Calculated properties

trigonal Al2LaO6Y (space group P-3m1, no. 164)
functional: MACE-MPA-0 (machine-learned potential)
ΔEf: -3.29 eV atom⁻¹

cubic AsBaCaO6Y (space group F-43m, no. 216)
functional: PW91
remark: doubtful: it includes the strain energy of another functional's geometry
ΔEf: -2.68 eV atom⁻¹

rhombohedral ordered Ti0.5Hf0.5 (space group R-3m, no. 166)
functional: DFT-PBEsol
ΔEf: 0.12 eV atom⁻¹

tetragonal ordered Hf0.5Ti0.5S2 (space group P-4m2, no. 115)
functional: rSCAN
remark: doubtful: it includes the strain energy of another functional's geometry
ΔEf: -1.33 eV atom⁻¹